Calculated properties

formula & symmetry & system & method & remark & substitution energy [eV] \\
\hline
Ti2CO & I41/amd & N substituting for C, 1 in 8 & r2SCAN & - & -1.38 \\
Sn₃Sc₅ & P6₃/mcm & Bi-for-Sn substitution (BiSn), 1 out of 12 & HSE06 & doubtful: it includes the strain energy of another functional's geometry & 0.11 \\
Pt₂Te & P6₃/mmc & P-for-Te substitution (PTe), 1 out of 8 & r2SCAN & - & -0.15 \\
Ga₉Ir₂Y₃ & C2/m & Si-for-Ga substitution (SiGa) (8-fold site), 1 out of 18 & r2SCAN & - & 0.33 \\
monoclinic silver carbonate & - & Ga-for-Ag substitution (GaAg), 1 out of 12 & HSE06 & doubtful: it includes the strain energy of another functional's geometry & -1.18 \\
TiZr₂S₆ & P3̄m1 & N-for-S substitution (NS) (site 2 of 3), 1 out of 24 & MACE-MPA-0+D3(BJ) (machine-learned potential) & - & 0.94 \\
Rh3Sn & I4/mmm & Ga substituting for Sn, 1 in 8 & r2SCAN & - & -0.26 \\
MnAl2 & Cmcm & Zn substituting for Al (next to 6 Al and 6 Mn), 1 in 24 & HSE06 & not the ground state; doubtful & 0.21 \\
AlPtMo₃Nb₃ & R3 & Pb-for-Al substitution (PbAl), 1 out of 4 & rev-vdW-DF2 & doubtful: it includes the strain energy of another functional's geometry & 2.35 \\
AgLuFr₂Br₆ & I4/mmm & S-for-Br substitution (SBr), 1 out of 18 & r²SCAN+D4 & - & 2.62 \\
Cu3AsS4 & P-43m & Ta substituting for As, 1 in 4 & SevenNet-l3i5 (machine-learned potential) & - & -2.66 \\
Zr₂HfSe₂Te₄ & P1 & Sb-for-Te substitution (SbTe) (site 1 of 4), 1 out of 16 & HSE06+D3(BJ) & doubtful: it includes the strain energy of another functional's geometry & 1.55 \\
NiMo₃ & Pm3̄n & Ta-for-Mo substitution (TaMo), 1 out of 24 & r²SCAN+SOC & - & -0.23 \\
Zn₂Cd₅Se₇ & Cm & S-for-Se substitution (SSe) (site 1 of 7), 1 out of 21 & LDA & doubtful: it includes the strain energy of another functional's geometry & -0.31 \\
L12 Pd₃Fe & - & W-for-Fe substitution (WFe), 1 out of 8 & r²SCAN+rVV10 & doubtful: it includes the strain energy of another functional's geometry & 0.46 \\
2H-tantalum disulfide & P6₃/mmc & Sn-for-Ta substitution (SnTa), 1 out of 8 & r²SCAN-L & doubtful: it includes the strain energy of another functional's geometry & 4.05 \\
SnGaAuZr & Pmmm & Tl-for-Ga substitution (TlGa), 1 out of 8 & PBEsol & - & 0.92 \\
AlB₂N₃ & Pm & C-for-N substitution (CN) (site 4 of 6), 1 out of 36 & r²SCAN+D3(BJ)-ATM & doubtful: the cell isn't fully relaxed & 3.73 \\
nickel disilicide & Fm3̄m & Pt-for-Si substitution (PtSi), 1 out of 32 & optB88-vdW & doubtful: it includes the strain energy of another functional's geometry & -1.59 \\
SnSi5C3Ge3 & Pmm2 & As substituting for C (site 1 of 3), 1 in 12 & r²SCAN+SOC & doubtful: it includes the strain energy of another functional's geometry & -0.39 \\
SnZnIrSr & R3m & In-for-Sn substitution (InSn), 1 out of 8 & r2SCAN & - & 0.32 \\
YPt2B & P3212 & Co substituting for Pt, 1 in 18 & HSE06 & doubtful: it includes the strain energy of another functional's geometry & 2.39 \\
MgYAl4 & P-3m1 & Au substituting for Mg, 1 in 6 & HSE06 & doubtful: it includes the strain energy of another functional's geometry & -0.17 \\
CuInCrS4 & Imma & Fe substituting for Cu, 1 in 4 & r2SCAN & - & -0.95 \\